Ge–Ge bond cleavage by water in the Ge cluster model GeH2(GeH3)-GeH3 in the aqueous phase, no extra explicit waters, [etchant] = 1 mol/L, direct path with no adduct formed
functional: r²SCAN-D4/SMD//B3LYP-D4
remark: this method missed its lab check; ωB97M-V's barriers for Ge and SiGe are far above those from measured etch rates
Gibbs energy barrier at 25 °C (largest rise from the reactants or any minimum reached first): 192.9 kJ/mol
log10 of the Eyring rate per bond in s⁻¹ (25 °C, in pure water): -21.0

ordered Hf0.5Zr0.5O2 [P21], point defect Li_i, ordered phase of the alloy
functional: DD-RSH-CAM
distance from the Li atom to its nearest neighbour, O (charge +1): 1.77 Å
distance from the Li atom to its nearest neighbour, O (charge 0): 1.79 Å

hydroxylated monoclinic HfO2(-111), with 2.3 terminal OH and 2.3 bridging OH per nm², reaction O-H* + Cu(hfac)(vtms) → O-Cu(vtms)* + Hhfac (first ligand exchange; vtms = vinyltrimethylsilane), 1.31 nm² cell
functional: r²SCAN+rVV10
H-O distance at the transition state (a bond that the reaction forms): 0.98 Å
Cu-O distance at the transition state (a bond that the reaction forms): 1.85 Å
O-H distance at the transition state (a bond that the reaction breaks): 2.45 Å
Cu-O distance at the transition state (a bond that the reaction breaks, shorter of two): 2.03 Å
Cu-O distance at the transition state (a bond that the reaction breaks, longer of two): 2.64 Å
lower bound on the transition state's imaginary frequency: 154 cm-1

a-InZnO (In:Zn = 1:1), Zn atom (bonded to 4 O; 3.66 Å from the defect) (the higher in shift of 2 such) at an O vacancy holding one H (charge -1; as H on metal; the missing O was bonded to 1 In and 2 Zn; nearest metals Zn at 1.7 Å, Zn at 1.9 Å, In at 2.1 Å, Zn at 3.3 Å and Zn at 3.5 Å)
functional: DFT (r2SCAN)
remark: not checked against measurements; a learned potential made the glass; it may ionize in a larger cell; metals trap two of the electrons, and in HSE06 such forms are almost never as stable as charge +1; without the cell's charged background, about 0.2 eV higher per unit of positive charge; with the core hole its sign may differ
initial-state Zn 1s binding-energy shift (relative to its element's mean in the defect-free film): 0.67 eV
initial-state Zn 1s binding-energy shift (relative to the same atom without the defect): 0.32 eV

α-cristobalite SiO2(101) surface with 4.9 single silanol groups per nm², loss peak (mostly the antisymmetric Si-O stretch of O bonded to two Si) in the infrared difference spectrum (after less before, reacting groups only, field normal to the surface, 20 cm-1 line width) of the step O-SiMe3* + Sn(NMe2)4 → O-Sn(NMe2)3* + SiMe3(NMe2) (earlier: SiMe3(NMe2) binds at O-H and loses NMe2 as HNMe2), cell area 1.6 nm²
functional: r²SCAN+rVV10
remark: such values missed their lab check in r2SCAN+rVV10; the product may have lower forms
harmonic wavenumber: 1087 cm-1

C [Fd-3m], Na on C's site, charge 0, spin 3/2, about Td symmetry
functional: hybrid DFT (HSE06)
remark: such values missed their lab check; not corrected for spin contamination; values under 150 MHz may be the supercell's
zero-field splitting D (spin-spin part only): 0.00 MHz
size of the zero-field splitting E (spin-spin part only): 0.00 MHz

acetylacetone (enol) adsorbed on GaN(10-10), with one OH on each top Ga and one H on each top N, coverage 1.01 × 10¹⁴ cm⁻², molecular state
functional: r²SCAN+rVV10
deformation energy of the surface: 0.13 eV
deformation energy of the adsorbate: 0.04 eV
interaction energy of the deformed adsorbate and surface: -0.94 eV
nonlocal dispersion term of the adsorption energy: -0.38 eV

Co(Me-amd)(a) → Co(a) + Me-amd(a) on Co(0001), Me-amd: N,N'-dimethylacetamidinate
functional: harmonic transition-state theory on r²SCAN+rVV10//rev-vdW-DF2
remark: the same calculation in rev-vdW-DF2 missed its lab check on barriers; the saddle has no imaginary mode on a rigid slab
log10 of the forward rate constant in s⁻¹ (200 °C): 9.8
log10 of the forward rate constant in s⁻¹ (300 °C): 10.4
log10 of the forward rate constant in s⁻¹ (400 °C): 10.8
log10 of the backward rate constant in s⁻¹ (300 °C, per site at unit coverages): 9.3

an α-In2Se3-type monolayer of In2SeTe2 (Te-In-Se-In-Te from the bottom), uniform polarization reversal at fixed lattice
functional: DFT (PBEsol)
remark: not checked against measurements; the gap closes away from the polar form, so it's sensitive to the k-mesh
switching barrier: 113.42 meV per 5-atom cell

Co atom dissolved interstitially in amorphous Zr2Al2O7, charge state q = +3, electron chemical potential at midgap, average over the cells' most stable sites
functional: PBEsol on r²SCAN geometries
remark: not checked against measurements; a learned potential made the glass
solution energy (against bulk Co): 2.47 eV
solution energy (against a free Co atom): -3.35 eV

amorphous In-Ga-Zn oxide (In:Ga:Zn = 4:2:3), H atom (neighbours Zn at 1.58 Å (which has 3 O), Ga at 1.79 Å (4 O); nearest O at 2.39 and 2.56 Å) at an O vacancy with one H 3.1 Å away (charge 0; as H on metal; the missing O was bonded to 1 In, 1 Ga and 2 Zn; the metals nearest to the vacant site are Zn at 1.9 Å, In at 2.2 Å, In at 2.4 Å, Ga at 2.7 Å and Ga at 3.4 Å)
functional: LAK on r²SCAN geometries
remark: a learned potential made the glass; it may ionize in a larger cell; this form is never the stable one in HSE06
net s spin on the atom (in its PAW sphere): 0.005 electrons

the gas-phase ligand exchange ZrH2Cl2 + AlH3 → ZrH3Cl + AlH2Cl
functional: collision-limit rate theory on ωB97M-V//ωB97X-D3(BJ)
remark: not checked against measurements; no saddle was found, and the real rate may be far lower; the pair may be trapped as a complex
log10 of an upper bound on the reaction probability per collision (100 °C, high-pressure limit): -7.1
log10 of an upper bound on the reaction probability per collision (200 °C, high-pressure limit): -5.5
log10 of an upper bound on the reaction probability per collision (300 °C, high-pressure limit): -4.4
log10 of an upper bound on the reaction probability per collision (400 °C, high-pressure limit): -3.7

CCCO* → C2* + CO* on Rh(100)
functional: r²SCAN+rVV10//rev-vdW-DF2
remark: the same calculation in rev-vdW-DF2 missed its lab check
activation barrier from the adsorbed reactant: 0.61 eV

cubic InP [F-43m], (Be_In–V_P) defect complex, q = 0, point group Cs
functional: RPBE at r²SCAN's lattice
mean distance from Be to 3 P neighbours (for the defect's Be, 64-site cell, one k-point): 2.151 Å

4H-SiC, (Be_Si–N_C) defect complex, 4H polytype, charge 0, spin 1/2, on the hexagonal site of C and the hexagonal site of Si, about Cs symmetry, nucleus: C with 4 Si at 1.89 to 1.91 Å, 2.98 Å from the atom with the most spin, mean of 2 alike
functional: DD-PBE0 on HSE06 geometries
isotropic ¹³C hyperfine coupling a: 9.66 MHz
axial ¹³C hyperfine coupling b (A∥ = a + 2b): 6.41 MHz
net spin on the atom (in its Voronoi cell): 0.057 electrons

transition state in the aqueous cleavage of the Ge-Ge bond of GeH2(GeH3)-GeH3 (a cluster model of germanium) by water, no further explicit waters, etchant at 1 mol/L, direct path with no adduct; at this point: Ge-O forms, Ge-Ge breaks and H transfer
functional: ωB97M-V/SMD//B3LYP-D4
Ge-Ge Wiberg bond order (bond to the leaving group): 0.36
intrinsic atomic orbital charge on the central Ge: 0.55 e
intrinsic atomic orbital charge on the leaving Ge: -0.25 e
Ge-O Wiberg bond order (forming bond): 0.41

bare TiN(100) slab, one impact of a neutral 35 eV Ar atom, normal incidence, aimed at a point 0.1 Å from the middle of the widest gap between the top atoms, trajectory passing 1.40 Å and 1.58 Å from two topmost N atoms, slab at 0 K
functional: RPBE molecular dynamics
remark: not checked against measurements; one trajectory, not a mean
kinetic energy of the reflected Ar: 6.92 eV
share of its energy that the reflected Ar keeps: 19.8 %

V2AlC [P63/mmc], point defect Fe_C
functional: DFT (r2SCAN)
magnetic moment of Fe: 0 μB
relaxation volume: 12.0 Å³
shortest Fe-V distance: 2.05 Å

isolated Ir adatom at an Ge-alloyed B-type step edge on Ir(111) (Ge in alternate edge sites)
functional: transition-state theory on RPBE with r²SCAN+rVV10's prefactor
remark: the same calculation in r2SCAN+rVV10 missed its lab check on barriers; the adatom is metastable, as it's lower once it enters or rearranges the surface; the added element's arrangement is assumed
rate per path of hopping on the terrace (100 °C): 1.1e+08 s⁻¹

decomposition of chemisorbed or physisorbed SiH2I to surface-bound SiHI and H on Si/Ti-terminated Ti5Si3(0001)
functional: harmonic transition-state theory on optB88-vdW//rev-vdW-DF2
remark: the same calculation in rev-vdW-DF2 missed its lab check on barriers; the program warned about an electronic state
log10 of the forward rate constant in s⁻¹ (200 °C): 9.5
log10 of the forward rate constant in s⁻¹ (300 °C): 10.2
log10 of the forward rate constant in s⁻¹ (400 °C): 10.6
log10 of the backward rate constant in s⁻¹ (300 °C, per site at unit coverages): 2.7

diamond cubic Si [Fd-3m], Al on Si's site next to interstitial Li, charge 0, C3v symmetry, atom: the defect's Al, with 4 Si and 1 Li as neighbours
functional: DFT (r2SCAN)
single-atom (Einstein) wavenumber (stiffest axis, with all other atoms held): 414 cm-1
single-atom (Einstein) wavenumber (middle axis, with all other atoms held): 302 cm-1
single-atom (Einstein) wavenumber (softest axis, with all other atoms held): 299 cm-1

amorphous Ru72B28 with one Ru atom replaced by Pd, averaged over sites
functional: RPBE on r²SCAN geometries
remark: not checked against measurements; a learned potential made the glass
substitution energy (against bulk Pd and bulk Ru): 0.35 eV

bare Ta(110), ordered monolayer of the phosphonic acid C4H11O3P (R-PO(OH)2 → RPO3* + H2, R = butyl), 5.21 molecules per nm², 2 per cell
functional: optB88-vdW on rev-vdW-DF2 geometries
remark: not checked against measurements; noisy by about 0.05 eV
work function of the uncoated surface: 4.99 eV

chlorine incorporated in place of oxygen in an amorphous In-Ga-O network (In-to-Ga ratio of 3 to 1)
functional: DFT (r2SCAN)
remark: a learned potential made the glass; not checked against measurements; the sites that gave a value needn't be typical
standard deviation over sites of the reaction energy of filling the O vacancy (from ½Cl2, charge 0 when empty and +1 when filled, Fermi level at the conduction band minimum): 0.36 eV

SiH4* → SiH3* + H* on Nb-precovered, Si-terminated NbSi2(10-12) (16.9 Nb/nm²), surface cell area 1.53 nm²
functional: harmonic transition-state theory on RPBE//rev-vdW-DF2
remark: the surface itself rearranges; the layer rearranges into a lower form than its reference; an adsorbed state may be short-lived; counts from the reactant's rearranged layer; the layer is metastable
log10 of the backward rate constant in s⁻¹ (300 °C, per site at unit coverages): 7.3

rock-salt TaC [Fm-3m], W on Ta's site next to a vacancy of Ta, in the lowest form on its migration path
functional: DFT (PBEsol)
remark: a rival form or path lies close; not checked against measurements
lowest principal value of the elastic dipole (positive if it expands the crystal): -9.2 eV
middle principal value of the elastic dipole (positive if it expands the crystal): -9.2 eV
highest principal value of the elastic dipole (positive if it expands the crystal): -7.8 eV

unmodified titanium (0001), ordered monolayer of the amine C6H7N (R-NH2 → RNH2*, R = phenyl), 3.85 × 10¹⁴ molecules/cm², 2 per cell
functional: optB88-vdW on rev-vdW-DF2 geometries
remark: not checked against measurements; r2SCAN+rVV10's magnetism here may be an artefact; not every molecule is bonded to the surface; a ring has leant over, and binds through its carbons; without spin, though the layer may be magnetic
reaction energy per molecule (from the uncoated surface and the gas, negative if favourable): -2.34 eV

a-InGaO (In:Ga = 1:2), Ga atom (with a share of the trapped electrons; neighbours O at 1.85, 1.90 and 1.96 Å; nearest metal In at 2.70 Å; 1.51 Å from the defect) at an O vacancy (charge 0; the missing O was bonded to 1 In and 2 Ga; nearest metals Ga at 1.5 Å, In at 1.9 Å, Ga at 2.4 Å, In at 3.2 Å and Ga at 3.6 Å)
functional: HSE06 on r²SCAN geometries
remark: such values missed their lab check; a learned potential made the glass; the sign means little, as η is near 1
quadrupole coupling C_Q of ⁷¹Ga: 15.8 MHz
field-gradient asymmetry η: 0.96

SiO2 layer on the 4H-SiC(11-20) surface, N on C's site with added H (charge 0; 2.1 Å into the 4H-SiC from the interface; nearest its centre are H at 1.0 Å, N at 1.0 Å and Si at 1.9 Å) in a stack
functional: PBEsol on HSE06 geometries
remark: atoms' shifts narrowly missed their lab check; one small model of the interface
initial-state C 1s binding-energy shift caused by the defect (mean over 2 atoms 3.8 Å from the defect's centre): 0.05 eV

aqueous Si–N bond cleavage in Si(NH2)3-NH2 (Si3N4 cluster model) by H2O with the assistance of HF, with 3 extra explicit water molecules and 1 M etchant, via an associative route
functional: r²SCAN-D4/SMD//B3LYP-D4
remark: this method missed its lab check; the change with temperature is unreliable; another of the molecules may react from a side branch more easily; ωB97M-V's Si-N barriers are far below those from measured etch rates
log10 of the Eyring rate per bond in s⁻¹ (80 °C, 1 mol/L of etchant): 6.8

C-type La2O3, point defect In_La, 8a site, CN = 6 (O), d_avg = 2.45 Å
functional: r²SCAN with HSE06 band edges + a polaron self-interaction correction
remark: r2SCAN misplaces the host's 4f levels; a charge may not be stable; the host's gap may be too narrow; the carriers probably lie mostly on the host's atoms
transition level above valence band (+1/0): 0.75 eV
transition level below conduction band (+1/0): 4.18 eV

wurtzite ZnO(10-10) hydroxylated to 3.0 terminal and 3.0 bridging OH plus 3.0 adsorbed H2O per nm², Mo atom (in F6Mo; bonded to 6 F, and to O of the surface) of reacted MoF6 (turned into F6MoO (with O from the slab, on Zn)), adsorption density 0.75 nm⁻²
functional: HSE06 ΔSCF on r²SCAN+rVV10 geometries
remark: not checked against measurements; other products may be lower; less sure, as electrons probably drifted into a level that the hole pulls down; less sure for a transition metal in a compound
core-level Mo 3d5/2 binding-energy shift (relative to Mo bonded to 6 F in gaseous MoF6): -5.18 eV